Crystal  Symmetry  Functional  Formation energy [eV atom⁻¹]
magnesium phosphide MgP₂  I4₁22, no. 98  DFT (LDA)  -0.40
scandium indium aluminum nitride Sc₃InAlN₅  Imm2, no. 44  r2SCAN+SOC  -1.49
barium indium phosphide BaIn₂P₂  P6₃/mmc, no. 194  DFT (LDA)  -0.65
calcium gold silicide Ca₂Au₃Si  R3̄m, no. 166  PET-MAD-S 1.6 (machine-learned potential)  -0.57